Within rev-vdW-DF2, the loss of one H atom from adsorbed BH₂F to the Rh(111) surface, leaving BHF* and H* (remark: not checked against measurements) is found to have a surface reaction energy ΔE, each adsorbate in its own cell of -1.21 eV. Within r²SCAN+rVV10, the reaction SiH2Cl* → SiH2* + Cl* (decomposition of an adsorbed fragment; the group's Cl moves to a surface Si atom that is three or more bonds from its site, and its Si atom bonds to a surface Si atom that is two bonds from its site) at the two atoms of one dimer (Si-SiH2Cl and Si-Cl) on otherwise clean silicon (001) surface with 2×1 periodicity and a single phosphorus atom immediately below the reaction site (surface cell area 2.36 nm²) (remark: a state with two lone dangling bonds may have a lower, spin-polarized form; its electronic state is in doubt) is found to have a r(Cl-Si), bond formed, in the product geometry of 2.08 Å and a Si-Si bond length of the newly formed bond in the product of 2.40 Å. Within r²SCAN-D4/SMD//B3LYP-D4, the wet-etch step in which aqueous HF₂⁻ breaks the Ge-O bond of the GeO₂ cluster model Ge(OH)₂F-OGe(OH)₃ (3 additional explicit H₂O, etchant at 1 mol L⁻¹, alternative pathway (associative) rather than the lowest found) (remark: this method missed its lab check) is found to have a maximum Gibbs energy rise from the reactants or any minimum to a later transition state at 25 °C of 39.2 kJ/mol. Within DD-PBE0 on HSE06 geometries, v_O-Al_Zr in ordered Hf₀.₅Zr₀.₅O₂ [Pc] (polar orthorhombic phase, Hf and Zr in alternate (001) planes, charge +2, spin 1/2, on the O site with 2 Hf and 2 Zr at a mean 2.19 Å, about C1 symmetry, nucleus: Hf with 6 O at 2.00 to 2.21 Å, 3.26 Å from the atom with the most spin) (remark: the isotropic part lacks core polarization) is found to have a Hf-177 isotropic HFCC of -4.04 MHz and a dipolar ¹⁷⁷Hf hyperfine coupling constant T (A∥ = a_iso + 2T) of -0.19 MHz. Within r²SCAN+rVV10, aniline adsorbed on bare amorphous InGaZnO4 (molecular adsorbate, areal density 0.86 nm⁻²) (remark: not checked against measurements; one small patch, and a learned potential made the glass) is found to have an adsorbate binding energy E_b (more negative = stronger binding) of -2.05 eV. Within optB88-vdW//rev-vdW-DF2, the reaction Al(CH3)3* → Al(CH3)2* + CH3* on Al-terminated RuAl(100) (remark: this method puts whole depositions too far uphill) is found to have a surface reaction energy ΔE, each adsorbate in its own cell of 0.37 eV. Within r2SCAN meta-GGA, S on O's site in alpha-quartz SiO2 [P3221] (charge 0) is found to have a Bader partial charge q on one oxygen atom lying 3.4 Å from the defect center of -1.62 e, a Bader partial charge q on one silicon atom lying 3.5 Å from the defect center of 3.23 e, a Bader partial charge q on one oxygen atom lying 3.8 Å from the defect center of -1.62 e, a Bader partial charge q on one silicon atom lying 4.4 Å from the defect center of 3.23 e and a Bader partial charge q on one oxygen atom lying 4.9 Å from the defect center of -1.61 e. The reaction Mo(PhEt)2 → Mo(PhEt)* + PhEt (Mo(PhEt)2 = bis(ethylbenzene)molybdenum) at a full inhibitor layer of acetylacetone (enol) (bound by Hacac + NH2* → C5H7O2* + NH3; 3.4 per nm²) on amorphous Si₃N₄ film surface with NH₂ and NH site densities of 4.3 and 4.3 nm⁻², respectively (in-plane cell area 1.16 nm², pressure of the gas 10 Pa) was studied in transition-state theory on r²SCAN+rVV10 (remark: not checked against measurements; from a constrained structure, not a true saddle; its edge-sharing tetrahedra may be unusually reactive; one patch of a glass that a learned potential made; the slab has a lower form; with estimated vibrations), where its log10 of the forward prefactor in s⁻¹ at 250 °C, with the adsorbed state as the initial state equals 11.1 and its log10 of the first-order rate constant for reaction of the adsorbed species, in s⁻¹, at 250 °C equals -66.8.